Calculations on a (111) film of AuCu3 (about 11 Å thick) with GGA-PBEsol yield a vacuum work function of 5.02 eV.